{"formula": "SbTe₄", "sg": "P4/mcc", "xc": "PBE", "mass density [g/cm3]": 6.200, "mean nearest-neighbour (NN) spacing [Å]": 2.932, "cell length a [Å]": 6.475, "length of lattice vector c [Å]": 8.077, "mean separation ⟨d⟩ between antimony and its 8 closest neighbors [Å]": 3.241}
{"formula": "LaZn₂", "sg": "P6/mmm", "xc": "r2SCAN", "mass density [g/cm3]": 6.527, "mean nearest-neighbour (NN) spacing [Å]": 2.849, "cell length a [Å]": 4.589, "length of lattice vector c [Å]": 3.762, "mean separation ⟨d⟩ between lanthanum and its 14 closest neighbors [Å]": 3.323}
{"formula": "BaSrHfZrO₆", "sg": "F4̄3m", "case": "superlattice period 1 + 1", "xc": "PBEsol", "mass density [g/cm3]": 6.888, "mean nearest-neighbour (NN) spacing [Å]": 2.238, "cell length a [Å]": 8.289, "mean separation ⟨d⟩ between hafnium and its 6 closest neighbors [Å]": 2.062, "mean separation ⟨d⟩ between zirconium and its 6 closest neighbors [Å]": 2.082}
{"formula": "ScTlSeS", "sg": "P2/m", "case": "superlattice period 1 + 1", "xc": "PBEsol", "mass density [g/cm3]": 6.331, "mean nearest-neighbour (NN) spacing [Å]": 2.751, "cell length a [Å]": 6.606, "lattice parameter b [Å]": 3.818, "length of lattice vector c [Å]": 7.816, "β (conventional cell) [deg]": 106.5}
{"formula": "In₃GaTeSeS₂", "sg": "P3m1", "case": "superlattice period 1 + 1", "xc": "r2SCAN+D3(BJ)", "mass density [g/cm3]": 5.034, "mean nearest-neighbour (NN) spacing [Å]": 2.585, "cell length a [Å]": 3.961, "length of lattice vector c [Å]": 16.62, "mean separation ⟨d⟩ between selenium and its 3 closest neighbors [Å]": 2.626, "mean separation ⟨d⟩ between tellurium and its 3 closest neighbors [Å]": 2.633}
{"formula": "InScGaAlO6", "sg": "R3", "case": "1 + 1 superlattice", "xc": "LDA", "mass density [g/cm3]": 5.661, "mean nearest-neighbour (NN) spacing [Å]": 1.936, "cell length a [Å]": 5.086, "length of lattice vector c [Å]": 13.84, "mean separation ⟨d⟩ between gallium and its 6 closest neighbors [Å]": 1.990, "mean separation ⟨d⟩ between scandium and its 6 closest neighbors [Å]": 2.107}
{"formula": "TiMoSiGe", "sg": "P6̄m2", "case": "superlattice period 4 + 4", "xc": "r2SCAN", "mass density [g/cm3]": 6.587, "mean nearest-neighbour (NN) spacing [Å]": 2.592, "cell length a [Å]": 3.012, "length of lattice vector c [Å]": 31.39, "mean separation ⟨d⟩ between germanium and its 12 closest neighbors [Å]": 2.835, "mean separation ⟨d⟩ between silicon and its 12 closest neighbors [Å]": 2.798}
{"formula": "W₂ReMoSe₈", "sg": "P6̄m2", "case": "superlattice period 2 + 2", "xc": "PBE+D3(BJ)", "mass density [g/cm3]": 9.036, "mean nearest-neighbour (NN) spacing [Å]": 2.529, "cell length a [Å]": 3.273, "length of lattice vector c [Å]": 50.79, "mean separation ⟨d⟩ between molybdenum and its 6 closest neighbors [Å]": 2.525, "mean separation ⟨d⟩ between rhenium and its 6 closest neighbors [Å]": 2.522}
{"formula": "Mg₂Zn₂SSeTe₂", "sg": "P4mm", "case": "superlattice period 1 + 1", "xc": "PBE", "mass density [g/cm3]": 4.971, "mean nearest-neighbour (NN) spacing [Å]": 2.641, "cell length a [Å]": 3.919, "length of lattice vector c [Å]": 11.87, "mean nearest-neighbour (NN) separation for magnesium [Å]": 2.641, "mean nearest-neighbour (NN) separation for zinc [Å]": 2.580}
{"formula": "BaSrNbTiO₆", "sg": "P4mm", "case": "superlattice period 1 + 1", "xc": "PBEsol", "mass density [g/cm3]": 5.995, "mean nearest-neighbour (NN) spacing [Å]": 2.142, "cell length a [Å]": 4.001, "length of lattice vector c [Å]": 7.989, "mean separation ⟨d⟩ between strontium and its 12 closest neighbors [Å]": 2.802, "mean separation ⟨d⟩ between barium and its 12 closest neighbors [Å]": 2.856}
{"formula": "MgCdSi₂P₄", "sg": "I4̄", "xc": "r2SCAN", "mass density [g/cm3]": 3.125, "mean nearest-neighbour (NN) spacing [Å]": 2.329, "cell length a [Å]": 5.702, "length of lattice vector c [Å]": 10.36, "mean separation ⟨d⟩ between phosphorus and its 4 closest neighbors [Å]": 2.405}
{"formula": "defect chalcopyrite HgAl₂S₄", "experimental value": "density 4.11 g/cm³ (tetragonal, chalcopyrite type, X-ray density), a = 5.488, c = 10.26 Å (defect chalcopyrite, 298 K)", "xc": "PBEsol", "mass density [g/cm3]": 4.104, "mean nearest-neighbour (NN) spacing [Å]": 2.304, "cell length a [Å]": 5.508, "length of lattice vector c [Å]": 10.21, "mean separation ⟨d⟩ between aluminum and its 4 closest neighbors [Å]": 2.264}
{"formula": "HfZrN", "sg": "Cmmm", "case": "superlattice period 1 + 1", "xc": "PBEsol", "mass density [g/cm3]": 10.20, "mean nearest-neighbour (NN) spacing [Å]": 2.227, "cell length a [Å]": 7.482, "lattice parameter b [Å]": 7.603, "length of lattice vector c [Å]": 3.249, "mean separation ⟨d⟩ between hafnium and its 3 closest neighbors [Å]": 2.224}
{"formula": "SbAsFeGaO6", "sg": "R3", "case": "1 + 1 superlattice", "xc": "PBE", "remark": "not the ground state", "mass density [g/cm3]": 5.152, "mean nearest-neighbour (NN) spacing [Å]": 1.894, "cell length a [Å]": 5.606, "length of lattice vector c [Å]": 14.86, "mean separation ⟨d⟩ between antimony and its 3 closest neighbors [Å]": 2.044, "mean separation ⟨d⟩ between arsenic and its 3 closest neighbors [Å]": 1.847}
{"formula": "RbCl", "sg": "Pm-3m", "experimental value": "RbCl (Fm-3m): density 2.8222 g/cm³ (single crystal, 222 K)", "xc": "PBE", "mass density [g/cm3]": 3.151, "mean nearest-neighbour (NN) spacing [Å]": 3.459, "cell length a [Å]": 3.994, "mean separation ⟨d⟩ between rubidium and its 8 closest neighbors [Å]": 3.459}
{"formula": "MoO3", "sg": "P4/nmm", "experimental value": "MoO3 (Pnma): density 4.69 g/cm³ (298 K)", "xc": "PBE", "mass density [g/cm3]": 4.015, "mean nearest-neighbour (NN) spacing [Å]": 1.802, "cell length a [Å]": 5.273, "length of lattice vector c [Å]": 4.282, "mean separation ⟨d⟩ between molybdenum and its 5 closest neighbors [Å]": 1.863}